formula & case & functional & remark & result \\
\hline
F_i in a-In-Ga-Zn-O (In:Ga:Zn = 2:2:1) & charge -1, as a fluoride ion, with F bonded to Zn at 2.05 Å, In at 2.25 Å, In at 2.30 Å & r²SCAN & a learned potential made the glass & highest harmonic LVM wavenumber of the defect in a rigid host 329 1/cm; Bader charge of that F -0.80 e \\
ScCl* → Sc* + Cl* step on the mixed Al–Sc-terminated Al$_{3}$Sc(111) slab & - & rev-vdW-DF2 & this method missed its lab check; the saddle has no imaginary mode on a rigid slab; the top lies below the separated reactants or products & energy barrier for the surface reaction from the adsorbed initial state 0.98 eV \\
wurtzite AlN alloyed with Sc at 8.33% of the cation sites & (0001) film at -3% biaxial strain, one quasi-random Al44Sc4N48 cell, uniform polarization reversal through the layered hexagonal structure & DFT-LDA & not checked against measurements & energy barrier for polarization reversal 616.5 meV per formula unit; E$_{reversed}$ − E$_{initial}$ (dopants fixed in place) 0.0 meV per formula unit \\
two-atom system of uncharged He and Ir in free space & lowest electronic state found, relative to the separate atoms & scalar-relativistic MP2 & not checked against measurements; lacks spin-orbit coupling, which matters here & interaction energy at a separation of 2.4 Å 0.272 eV; interaction energy at a separation of 2.6 Å 0.165 eV; interaction energy at a separation of 2.8 Å 0.092 eV \\
ion-pair production in the gas phase (e + CO(OH)$_{2}$ → C(OH)$_{2}$⁺ + O⁻ + e) & parent molecule: carbonic acid & B2GP-PLYP-D3(BJ)//ωB97X-D3(BJ) & not checked against measurements & thermochemical reaction threshold ΔE(0 K) 14.22 eV \\
gas-phase reaction ZrCl3(NHMe) → ZrCl3 + NHMe & - & ωB97M(2)//PBE0-D3(BJ) & not checked against measurements & bond-breaking enthalpy at 298 K 395.9 kJ mol⁻¹ \\
amorphous Si2N2O with 1.7 NH2, 3.4 OH and 3.4 NH per nm² & reaction O-H* + SiHCl3 → O-SiHCl2* + HCl, 1.18 nm² cell & ωB97M-V//r²SCAN+rVV10 & r2SCAN+rVV10 missed its lab check on barriers; its edge-sharing tetrahedra may be unusually reactive; one patch of a glass that a learned potential made; the slab has a lower form & transition-state energy relative to the separated reactants -0.11 eV \\
Σ3 (112)[1-10] symmetric tilt grain boundary in CsCl-type IrAl & - & PBEsol+SOC + Landauer transport & the same calculation in r2SCAN missed its lab check on pure metals' clean boundaries & resistance–area product (RA) 2.99 fΩ m²; R̄ 48.0 %; Landauer–Büttiker conductance per unit area 0.1606 ×10¹⁵ S/m² \\